First-principles data

LAK on r2SCAN geometries run on amorphous In-Ga-Zn-O (In:Ga:Zn = 1:2:1), O atom (bonded to 3 Ga; 3.45 Å from the defect) at an O vacancy (charge +2; the missing O was bonded to 2 Ga and 1 Zn; nearest metals Zn at 2.1 Å, Ga at 2.7 Å, Ga at 2.9 Å, Ga at 3.3 Å and Ga at 3.3 Å) (remark: such values missed their lab check; a learned potential made the glass; includes a lasting rearrangement of the glass) finished: ¹⁷O QCC (C_Q) = 5.37 MHz
DD-RSH-CAM run on zinc blende AsGa (F4̄3m), iridium-on-gallium substitution (Ir(Ga)) (remark: a charge may not be stable) finished: highest stable defect charge state = 2 e, lower end of the stable charge-state range = -2 e
PBE0-D3(BJ) run on gas-phase reaction CH3N(CH3)CH2C(CH3)O → CH3C(CH2)O + N(CH3)2 (remark: not checked against measurements) finished: enthalpy of reaction at 298 K = 285.1 kJ mol⁻¹, entropy of reaction at 298 K and 1 bar = 197 J/(mol K)
PBEsol (partly with r2SCAN force constants) + T-matrix and Boltzmann transport run on β-Ga₂O₃, zirconium-on-gallium substitution (Zr(Ga)), octahedral Ga site, charge +1, no free-carrier scattering, 1e20 defects/cm³, averaged over directions (remark: the same calculation in r2SCAN missed its lab check on dopants that give free carriers; the defect's scattering is probably a little low) finished: lattice thermal conductivity at 300 K with defect scattering from force-constant changes only = 14.9 W/m·K
B2GP-PLYP-D3(BJ)//ωB97X-D3(BJ) run on gas-phase dissociative electron attachment e⁻ + SnMe(NH2)3 → Sn(NH2)3 + CH3⁻ (remark: not checked against measurements) finished: reaction threshold energy from thermochemistry at 0 K = 2.78 eV
rev-vdW-DF2 run on CHCHCCH adsorbate on Ru(101̄5) finished: q_Bader(ads) = -1.00 e, adsorption-induced work function shift Δφ for a surface area of 1.35 nm² per adsorbate = -0.26 eV, highest-frequency harmonic mode of the adsorbate = 2993 cm-1
RPBE//r2SCAN+rVV10 run on TiN(111) terminated by a full O overlayer where the next N plane would sit, with one H per three O, MoOCl4 adsorbed, 0.93 nm² cell (remark: not checked against measurements; includes a rearrangement of the surface) finished: ΔE_ads for the molecularly adsorbed state (negative = stable) = -0.65 eV
harmonic transition-state theory on rev-vdW-DF2 run on *BHF → *BF + *H over Mo(111) (remark: this method missed its lab check on barriers) finished: log₁₀ of the forward rate constant kf (s⁻¹) at 200 °C = 12.1, log₁₀ of the forward rate constant kf (s⁻¹) at 300 °C = 12.3, log₁₀ of the forward rate constant kf (s⁻¹) at 400 °C = 12.5, log₁₀(k_−1/s⁻¹), reverse step, per site with θ = 1 for each reacting adsorbate, T = 300 °C = 9.2
RPBE//r2SCAN+rVV10 run on AlN(0001) having three Al–NH₂ and one Al–NH₃ per four top-layer Al atoms, with 3.0 Al–NH₂ per nm² then converted to Al–Br, 1.00 nm² cell (remark: a rebuilt layer, which a real surface needn't reach; the polar slab has an unscreened field) finished: vacuum level shift relative to the unmodified surface, referenced to the electrostatic potential deep in the slab = 1.59 eV
hybrid DFT (HSE06) run on GaInO₄Zn (P2/m), nitrogen-on-oxygen substitution (N(O)), Ga and Zn ordered in rows, charge 0, spin 1/2, on the O site with 2 Ga and 2 Zn at a mean 2.03 Å, about Cs symmetry, nucleus: O with 2 Ga at 1.88 to 2.20 Å and 2 Zn at 1.97 to 1.98 Å, 2.77 Å from the atom with the most spin, mean of 2 alike finished: PAW-sphere p spin population of the atom = 0.029 electrons
RPBE run on Ni₂Si (Pnma), interstitial carbon (Cᵢ) (remark: not checked against measurements) finished: E_f − E_f,min for C sites, Ni-rich limit bounded by zero native defect formation energy = 0.75 eV, E_f − E_f,min for C sites, Si-rich limit bounded by zero native defect formation energy = 0.16 eV, formation energy relative to the most stable C site, at the midpoint of the chemical potential range = 0.00 eV
HSE06-D3(BJ)//r2SCAN+rVV10 run on amorphous Si₃N₄ film surface with NH₂ and NH site densities of 4.3 and 4.3 nm⁻², respectively, inhibitor layer of hexafluoroacetylacetone (enol) (bound by Hhfac + NH2* → C5HO2F6* + NH3), 1.16 nm² cell (remark: r2SCAN+rVV10 missed its lab check on layers' densities and losses; one patch of a glass that a learned potential made; the slab has a lower form) finished: differential adsorption reaction energy per molecule, 0 → 0.9 molecules/nm² (negative = exothermic) = -0.65 eV, differential adsorption reaction energy per molecule, 0.9 → 1.7 molecules/nm² (negative = exothermic) = -0.50 eV, differential adsorption reaction energy per molecule, 1.7 → 2.6 molecules/nm² (negative = exothermic) = 0.48 eV
rev-vdW-DF2 run on reaction Pt(MeCp)(CH3)3* → Pt(MeCp)(CH3)2* + CH3* on Si-terminated PtSi(011) (axes b < a < c) (remark: this method puts whole depositions too far uphill) finished: energy of reaction with all species adsorbed separately = -2.87 eV
transition-state theory on rev-vdW-DF2//r2SCAN+rVV10 run on amorphous SiO₂ surface bearing 4.1 OH groups per nm², MoCl5 adsorbed on a full inhibitor layer of bis(dimethylamino)dimethylsilane (bound by SiMe2(NMe2)2 + H* → SiC4H12N* + C2H7N; 2.1 per nm²), less one molecule per cell,, 1.45 nm² cell, gas at 10 Pa (remark: not checked against measurements; a better pose may have been missed; one patch of a glass that a learned potential made; the reference layer relaxed to a lower form; the slab has a lower form; with estimated vibrations) finished: log10 of the equilibrium fractional coverage by the intact molecule at 400 °C, ignoring reactions = -8.7
PBE0-D3(BJ) run on gas-phase reaction Sn(GeH3)Cl3 → SnCl3 + GeH3 finished: bond dissociation enthalpy at 298 K = 252.0 kJ mol⁻¹, entropy of reaction at 298 K and 1 bar = 164 J/(mol K)
r2SCAN+rVV10//rev-vdW-DF2 run on the reaction Ir(C2H4)(Cp)* → Ir(Cp)* + C2H4* on Si-terminated IrSi(011) (axes b < a < c) (remark: this method puts whole depositions too far uphill) finished: energy of reaction with all species adsorbed separately = -1.15 eV
HSE06 on r2SCAN+rVV10 geometries run on a free-standing (100) film of 7 cation layers cut from polar orthorhombic (Pca21) HfO2, polar axis c, bare (remark: not checked against measurements; the k-mesh can miss a band edge) finished: energy from the valence band maximum to the vacuum level (average of both surfaces) = 8.39 eV, average electron affinity (EA) of the top and bottom surfaces = 2.98 eV, calculated band gap Eg (counting any surface states) = 5.42 eV
RPBE + dilute-defect thermodynamics run on Al₃Zr (I4/mmm), aluminum vacancy (V(Al)), site of multiplicity 4 and symmetry 4mm, D023 structure (remark: the same calculation in r2SCAN missed its lab check on diffusion in compounds) finished: effective defect formation energy E_f,eff from the local Arrhenius slope of concentration at 300 °C, stoichiometric compound = 1.39 eV, effective defect formation energy E_f,eff from the local Arrhenius slope of concentration at 300 °C, off-stoichiometric with 0.2 at.% excess Al = 1.85 eV, effective defect formation energy E_f,eff from the local Arrhenius slope of concentration at 300 °C, off-stoichiometric with 0.2 at.% excess Zr = 1.03 eV
B2GP-PLYP-D3(BJ)//ωB97X-D3(BJ) run on electron-impact ion-pair formation from gas-phase TiF₃(NH₂) giving TiF₂(NH₂)⁺ and F⁻ (remark: not checked against measurements) finished: reaction threshold energy from thermochemistry at 0 K = 10.48 eV
r2SCAN+rVV10 run on hydrogen-passivated Si(100)-2×1 surface with one hydrogen atom on each dimer atom, etch step (*Si)2(*SiH)SnF + HF(g) → (*Si)2SnF2 + *SiH2 (HF breaking the Sn-Si dimer bond; Sn in place of the reacting Si atom), 1.18 nm² cell finished: Sn-F distance at the transition state (a bond that the reaction forms) = 2.21 Å, Si-H distance at the transition state (a bond that the reaction forms) = 1.97 Å, scissile F–H bond length in the transition structure = 1.08 Å, scissile Sn–Si bond length in the transition structure = 3.21 Å, TS imag. freq. (lower limit) = 361 cm-1
ωB97M-V//ωB97X-D3(BJ) run on gaseous Zr(NEtMe)3, name: tris(ethylmethylamido)zirconium (remark: not checked against measurements) finished: vertical IP = 5.16 eV, adiabatic ionization energy (rearranged cation) = 4.74 eV
DD-r2SCAN + one-dimensional multiphonon theory with HSE06 coupling run on hexagonal La₂O₃ (P3̄m1), interstitial hydrogen (Hᵢ), net spin 1 μB at charge 0 and 0 μB at charge -1, in a metastable form at charge 0 (remark: one charge is never the lowest (negative U); the host also self-traps holes; from an extrapolated curve; other routes probably dominate; near or past the s-wave limit, so it only shows fast capture; such values missed their lab check badly, and real capture can be far faster) finished: hole capture cross section by direct multiphonon emission at 300 K for the defect in charge state -1 = 5.4e-17 cm²
harmonic transition-state theory on optB88-vdW//rev-vdW-DF2 run on reaction Al(Cp)* → Al* + (Cp)* on Al-terminated θ-CuAl2(001) precovered with 10.9 Al per nm², 1.46 nm² cell (remark: the same calculation in rev-vdW-DF2 missed its lab check on clean surfaces' barriers; the surface itself rearranges) finished: log₁₀ of the forward rate constant kf (s⁻¹) at 200 °C = 6.3, log₁₀ of the forward rate constant kf (s⁻¹) at 300 °C = 7.3, log₁₀ of the forward rate constant kf (s⁻¹) at 400 °C = 7.9
rev-vdW-DF2 run on *CF₃C(O)CC(CF₃)O → *CF₂C(O)CC(CF₃)O + *F over Cu(111) (remark: this method missed its lab check) finished: transition-state energy relative to the adsorbed reactant = 0.94 eV